monoclinic HfTiO<sub>4</sub> (space group P2<sub>1</sub>, no. 4) / r2SCAN meta-GGA / theoretical minimum direct energy gap: 2.988 eV
wurtzite GaN (space group P6<sub>3</sub>mc, no. 186), (11-20) in-plane biaxial strain of +1.5% / HSE06@PBE / theoretical minimum direct energy gap: 2.907 eV [lab value: unstrained GaN (P63mc): band gap = 3.4 eV (bulk)]
rhombohedral Cd<sub>2</sub>InGa<sub>3</sub>O<sub>8</sub> (space group R-3m, no. 166), (0001) in-plane biaxial strain of +1.2% / DFT (PBE) / theoretical minimum direct energy gap: 1.478 eV
3C-GaP, P = 4 GPa / GW (G0W0 from PBE) / theoretical minimum direct energy gap: 2.752 eV [lab value: GaP (F-43m) at ambient pressure: smallest direct gap = 2.74 eV (approximate)]
orthorhombic GeSi<sub>3</sub>O<sub>8</sub> (space group Cmmm, no. 65), (001) in-plane biaxial strain of +0.8% / PBE0@PBE / theoretical minimum direct energy gap: 6.591 eV
monoclinic MgZnSe<sub>2</sub> (space group Cm, no. 8), +2.4% axial strain along [001] at fixed cross-section / HSE06@PBE / theoretical minimum direct energy gap: 2.701 eV
alpha-CsSnI<sub>3</sub>, [111] axis strained uniaxially by -1.2% / WC (remark: doubtful: the gap is so narrow that the bands may be crossed or inverted) / theoretical minimum direct energy gap: 0.122 eV
h-MgO (space group P6<sub>3</sub>/mmc, no. 194) / HSE06 hybrid DFT / theoretical minimum direct energy gap: 4.843 eV [lab value: MgO (rock-salt, Fm-3m): band gap = 7.8 eV (approximate)]
rhombohedral Al<sub>2</sub>PAs (space group R3m, no. 160), (0001) in-plane biaxial strain of -1% / GW (G0W0 from PBE) / theoretical minimum direct energy gap: 2.929 eV
CaInNH2 (space group P-6m2) / DFT (PBE) / theoretical minimum direct energy gap: 0.621 eV
Si2N2O (space group Cmc21), +2.4% biaxial strain in the (001) plane / DFT (PBE) / theoretical minimum direct energy gap: 4.511 eV
CsMgF3 (space group Pm-3m), on the lattice of RbMgF3 / DFT-LDA / theoretical minimum direct energy gap: 6.987 eV